According to MACE-MPA-0 (machine-learned potential), Mn2TlV [Fm-3m] has a formation energy of 0.28 eV per atom.
At the PBE level, cubic HfO2 [Fm-3m] shows a formation energy of -3.54 eV per atom. As measured, HfO2 (monoclinic, P21/c) has a formation enthalpy of -1144.7 kJ/mol (298 K).
According to rev-vdW-DF2, MgO2Sn [P4/nmm] has a formation energy of -1.96 eV per atom.
According to PBEsol, O3SrTi [P4/mbm] has a formation energy of -3.28 eV per atom. Experiment gives O3SrTi (Pm-3m) a formation enthalpy of -1672.4 kJ/mol (298 K).
According to PET-OMat-S (machine-learned potential), NbAl [P-6m2] has a formation energy of -0.19 eV per atom.
According to TPSS, NaLiS2 [P3m1] (remark: doubtful: it includes the strain energy of another functional's geometry) has a formation energy of -0.92 eV per atom.
According to PBE, Pb2ZrTiS6 [Amm2] (remark: doubtful: it includes the strain energy of another functional's geometry) has a formation energy of -0.93 eV per atom.
At the SevenNet-l3i5 (machine-learned potential) level, YScInN3 [P3m1] shows a formation energy of -1.13 eV per atom.
According to LDA, Ni10Zn3Si3 [Amm2] (remark: doubtful: it includes the strain energy of another functional's geometry) has a formation energy of -0.42 eV per atom.
According to PET-MAD-S 1.6 (machine-learned potential), SSeZn2 [P3m1] has a formation energy of -0.93 eV per atom.
According to PET-OMat-S (machine-learned potential), C3Ga3Sc [P6_3/mmc] has a formation energy of 0.08 eV per atom.
At the r²SCAN level, Se5TaV [Pm] (remark: doubtful: it includes the strain energy of another functional's geometry) shows a formation energy of -0.54 eV per atom.
According to PW91, As2K2Ni [Cmcm] (remark: doubtful: it includes the strain energy of another functional's geometry) has a formation energy of -0.41 eV per atom.
According to PET-OMat-S (machine-learned potential), CoFe3Ni4Pt4 [Pmm2] has a formation energy of -0.16 eV per atom.
At the SevenNet-l3i5 (machine-learned potential) level, CuO2Sn [P4mm] (remark: doubtful: it includes the strain energy of another functional's geometry) shows a formation energy of -0.85 eV per atom.
According to SevenNet-0 (machine-learned potential), CuO2Zn [P-4m2] has a formation energy of -0.92 eV per atom.